Computed values

Crystal, Space group, Method, Plasma frequency [eV], Root-mean-square Fermi velocity [×10⁵ m/s], Resistivity–mean free path product (ρλ) [×10⁻¹⁶ Ω m²], Lowest plasma frequency ωp [eV], "ωp,max [eV]", ρλ product along the best axis [×10⁻¹⁶ Ω m²]
MoRu₂, "P6₃/mmc, no. 194", r2SCAN, 3.93, 2.84, 10.0, 3.68, 4.05, 9.77